First-principles data

optB88-vdW//rev-vdW-DF2 run on reaction Mo((CH3)3CN)(N(CH3)2)2* → Mo((CH3)3CN)(N(CH3)2)* + N(CH3)2* on Mo(111) (remark: the same calculation in rev-vdW-DF2 missed its lab check) finished: activation energy from the adsorbed reactant = 0.24 eV
RPBE//rev-vdW-DF2 run on the reaction CH2C(C)CH* → CH2C(C)C* + H* on Ru(0001) finished: activation energy from the adsorbed reactant = 0.88 eV